Calculated properties

Calculations on CsKPtTe2 in Cmcm with optB86b-vdW yield a calculated E_g of 0.00 eV.
When Na2B6O10 (phase not stated) is measured, the formation enthalpy is -1101.4 kcal/mol (298 K). Calculations on sodium triborate (NaB3O5) in Pc, no. 7 with GGA-PBE yield a formation energy per atom of -2.36 eV atom⁻¹.